DFT results

| Formula | Case | Functional | Remark | Result |
|---|---|---|---|---|
| Si(100)-(2×1), with one OH and one H on each dimer, and every OH on the same side of the row | reaction O-H* + InMe3 → O-InMe2* + CH4 (first ligand exchange), 1.18 nm² cell | transition-state theory on rev-vdW-DF2//r²SCAN+rVV10 | r2SCAN+rVV10 missed its lab check on barriers | log_10 k(300 °C) for barrier crossing by the adsorbed reactant (k in s⁻¹) 9.8; log_10 k(400 °C) for barrier crossing by the adsorbed reactant (k in s⁻¹) 10.5 |
| non-crystalline SiO₂ carrying 4.1 Si-CH₃ moieties per nm² | etch step (*O)2Si(CH3)2 + HF(g) + H2O(g) → (*O)2SiF(CH3) + CH4(g) + H2O(g) (HF replacing CH3, with H2O as the proton's relay), at the silicon atom that originally has 1.64 and 1.65 Å Si-O bonds and 1.84 and 1.85 Å Si-C bonds, losing the 1.85 Å bond, 1.45 nm² per cell | transition-state theory on RPBE//r²SCAN+rVV10 | r2SCAN+rVV10 missed its lab check on barriers; may include the release of crowding strain; one patch of a glass that a learned potential made; one site of one small amorphous model | log10 of the forward rate constant (s⁻¹) at 25 °C, starting from the adsorbed reactant -29.5; log10 of the forward rate constant (s⁻¹) at 250 °C, starting from the adsorbed reactant -12.4; log10 of the forward rate constant (s⁻¹) at 600 °C, starting from the adsorbed reactant -3.3 |
| (0001) surface of β-Si₃N₄ covered by 6.0 NH₂ and 6.0 NH per nm² | reaction N-Ta(NMe2)4* + NH3 → N-Ta(NH2)(NMe2)3* + HNMe2 (co-reactant's ligand exchange; following N-H* + Ta(NMe2)5 → N-Ta(NMe2)4* + HNMe2; the grafted Ta is bonded to one NH of the surface), 1.50 nm² surface cell | transition-state theory on r²SCAN+rVV10 | this method missed its lab check on barriers | base-10 logarithm of the rate constant (s⁻¹) at 300 °C, with the adsorbed state as the initial state 4.3; base-10 logarithm of the rate constant (s⁻¹) at 400 °C, with the adsorbed state as the initial state 5.3 |
| otherwise H-covered Si0.5Ge0.5(001)-2×1, strained to the lattice of Si (−2.0%) | reaction SiHCl3(g) → SiHCl2* + Cl* (dissociative adsorption) at the two atoms of one dimer (bare Si and bare Si), 2.36 nm² cell | transition-state theory on r²SCAN+rVV10 | this method missed its lab check on barriers; one random arrangement of the alloy | base-10 logarithm of the rate constant (s⁻¹) at 800 °C, with the adsorbed state as the initial state 10.6; base-10 logarithm of the rate constant (s⁻¹) at 1000 °C, with the adsorbed state as the initial state 10.8 |